Calculated properties

1. low-density non-crystalline InGaZnO4 (mass density 4.75 g/cm³), O atom (bonded to 1 Ga and 2 Zn at 1.80 to 1.97 Å), no defects, quench #1: r²SCAN with semicore states (remark: such values missed their lab check; a learned potential made the glass) quadrupole coupling C_Q of ¹⁷O -5.28 MHz